Simulation summary

r²SCAN+rVV10 gives a free-standing (011̄1) film of 6 cation layers cut from hexagonal (P-3m1) La₂O₃ (indexed on a 3.9 × 3.9 × 6.1 Å cell, 2×1 cell, with 2 × (O added as a peroxide) on each face per 55 Å² cell) (remark: not checked against measurements) a mean bond length of peroxide O bound to 5 cations (at the surface) of 2.71 Å and a mean Bader charge of peroxide O bound to 5 cations (at the surface) of -0.82 e.